Calculations on a Mg-on-Zn substitution (Mg_Zn) in ZnIrNb [P-62m, No. 189] (sublattice concentration 1/9) with r2SCAN+SOC yield a DOS near EF (about ±0.4 eV) of 0.678 states/eV per atom.
With GGA-PBEsol, we obtain for AgBaAsTe3 [P21/m, No. 11] a Debye temperature from elastic constants of 172.9 K.